Calculated properties

Compound	Case	Method	Remark	Change in work function on coating [eV]
bare Cu(100)	ordered monolayer of the phosphonic acid C2H7O3P (R-PO(OH)2 → RPO3H* + ½ H2, R = ethyl), 5.26 molecules per nm², 2 per cell	rev-vdW-DF2	this kind of calculation missed its lab check; such changes were mostly too negative; a proton has passed between the heads, so the equation gives their average form	-0.89